Computed values

| Compound | Space group | Theory | Remark | Magnetization M [μB per atom] |
|---|---|---|---|---|
| In$_{2}$GaO$_{4}$(OH) | Pmn2$_{1}$ | DFT-r2SCAN | - | 0.00 |
| ZrTe3O8 | Ia-3 | DFT-HSE06 | - | 0.00 |
| lithium permanganate | Cmcm | r2SCAN+rVV10 | - | 0.00 |
| Ti$_{2}$GeO$_{6}$ | Pnnm | DFT-HSE06 | - | 0.00 |
| IrIn$_{16}$Sb$_{16}$ | I$\bar{4}$3m | r2SCAN+rVV10 | the magnetic order is undecided | 0.03 |
| Ca2PtSi | Cmcm | DFT-r2SCAN | - | 0.00 |
| ZrPt$_{5}$Al | P4/mmm | DFT-r2SCAN | - | 0.00 |
| LiAu | Fm-3m | DFT-r2SCAN | - | 0.00 |
| Li$_{2}$La$_{3}$AlTa$_{2}$O$_{12}$ | I4$_{1}$/acd | DFT-HSE06 | - | 0.00 |
| Li$_{2}$(NH$_{3}$)Te | C2/m | vdW-DF3-opt2 | - | 0.00 |
| Ta$_{6}$Ir$_{2}$Pt$_{5}$Sn$_{7}$ | C2 | DFT-r2SCAN | - | 0.00 |
| CsSc$_{9}$Ir$_{8}$Pt$_{4}$Al$_{5}$Te$_{2}$ | Pmmm | DFT-r2SCAN | - | 0.00 |
| BGSe | Pc | r2SCAN+rVV10 | - | 0.00 |
| BaSnS2 | P21/c | DFT-r2SCAN | - | 0.00 |
| La3SnC | Pm-3m | DFT-r2SCAN | - | 0.00 |
| Bi$_{2}$MgPtO$_{6}$ | P2$_{1}$/c | DFT-HSE06 | - | 0.00 |